First-principles data

| crystal | functional | remark | result |
|---|---|---|---|
| gas-phase reaction SiF3(OiPr) → SiHF3 + Me2CO | CCSD(T)//PBE0-D3(BJ) | not checked against measurements | 298 K reaction enthalpy 167.6 kJ mol⁻¹ |
| the gas-phase reaction GeH3(NMe2) → GeH2 + HNMe2 | r2SCAN-D4//PBE0-D3(BJ) | not checked against measurements | 298 K reaction enthalpy 163.0 kJ mol⁻¹ |
| metathesis reaction SiH2Cl2 + AlCl3 → SiHCl3 + AlHCl2 in the gas phase | PW6B95-D3(BJ)//ωB97X-D3(BJ) | not checked against measurements | ΔH<sub>r</sub>(T = 298 K) 50.9 kJ mol⁻¹ |
| gas-phase silyl group transfer between TiBr<sub>4</sub> and Si<sub>2</sub>H<sub>6</sub> producing Ti(SiH<sub>3</sub>)Br<sub>3</sub> and SiH<sub>3</sub>Br | PBE0-D3(BJ)//ωB97X-D3(BJ) | not checked against measurements | ΔH<sub>r</sub>(T = 298 K) 76.8 kJ mol⁻¹ |
| gas-phase reaction BEt3 + NH3 → BEt2(NH2) + C2H6 | ωB97M(2)//PBE0-D3(BJ) | not checked against measurements | 298 K reaction enthalpy -128.8 kJ mol⁻¹ |
| gas-phase reaction AlHF2 → AlHF + F | ωB97M(2)//PBE0-D3(BJ) | not checked against measurements | ΔH<sub>r</sub>(T = 298 K) 653.7 kJ mol⁻¹ |
| gas-phase reaction Si(NEt2)4 → Si(NHEt)(NEt2)3 + C2H4 | ωB97M(2)//PBE0-D3(BJ) | not checked against measurements | 298 K reaction enthalpy 75.8 kJ mol⁻¹ |
| gas-phase reaction SiI3N(CH3)2 → SiI3NCH3 + CH3 | optB88-vdW//PBE0-D3(BJ) | not checked against measurements; a structure keeps a stray imaginary mode | ΔH<sub>r</sub>(T = 298 K) 333.2 kJ mol⁻¹ |
| gas-phase reaction HCN → CN + H | ωB97M-V//PBE0-D3(BJ) | unsure, as CCSD(T) disagrees | ΔH<sub>r</sub>(T = 298 K) 552.4 kJ mol⁻¹ |
| metathesis reaction GeCl<sub>4</sub> + SiH(CH<sub>3</sub>)<sub>3</sub> → GeHCl<sub>3</sub> + SiCl(CH<sub>3</sub>)<sub>3</sub> in the gas phase | r2SCAN-D4//ωB97X-D3(BJ) | not checked against measurements | ΔH<sub>r</sub>(T = 298 K) -55.7 kJ mol⁻¹ |
| gas-phase reaction Al(C2H5)2(CH3O) → Al(C2H5)(CH3O)(CH2) + CH3 | rev-vdW-DF2//PBE0-D3(BJ) | not checked against measurements | ΔH<sub>r</sub>(T = 298 K) 341.6 kJ mol⁻¹ |
| the gas-phase reaction MoOF4 → MoOF3 + F | r2SCAN-D4//PBE0-D3(BJ) | - | ΔH<sub>r</sub>(T = 298 K) 464.3 kJ mol⁻¹ |
| gas-phase reaction InCl2(NHiPr) → InHCl2 + HN=CMe2 | CCSD(T)//PBE0-D3(BJ) | not checked against measurements | 298 K reaction enthalpy 85.8 kJ mol⁻¹ |
| abstraction reaction SiH<sub>3</sub>CH<sub>3</sub> + OH → SiH<sub>2</sub>CH<sub>3</sub> + H<sub>2</sub>O in the gas phase | PW6B95-D3(BJ)//ωB97X-D3(BJ) | - | ΔH<sub>r</sub>(T = 298 K) -103.0 kJ mol⁻¹ |
| gas-phase reaction Zn(OiPr)2 + H2S → Zn(OiPr)(SH) + iPrOH | CCSD(T)//PBE0-D3(BJ) | not checked against measurements | 298 K reaction enthalpy -46.8 kJ mol⁻¹ |
| gas-phase silylation MoH2Cp2 + SiH4 → MoH2(SiH3)Cp + CpH | r2SCAN-D4//ωB97X-D3(BJ) | not checked against measurements | ΔH<sub>r</sub>(T = 298 K) 249.8 kJ mol⁻¹ |